First-principles data

| Crystal | System | Theory | Remark | Core-level Zr 3d5/2 binding-energy shift (relative to the substrate's own line) [eV] |
|---|---|---|---|---|
| (001)-oriented monoclinic ZrO2 after surface hydroxylation (7.5 × 10¹⁴ OH/cm² in bridging sites) | surface Zr atom (bonded to 6 O, and to N of the adsorbate; 1.0 Å below the adsorbate-free surface's top heavy atom) beside the adsorbed product of the step O-H* + O-Hf(NEtMe)3* → (O)2Hf(NEtMe)2* + HNEtMe (earlier: Hf(NEtMe)4 binds at O-H and loses NEtMe as HNEtMe), at a coverage of 0.93/nm² | HSE06 ΔSCF on r2SCAN+rVV10 geometries | its lab check passed, but had no case like this; the product may have lower forms; less sure for a transition metal in a compound | -0.07 |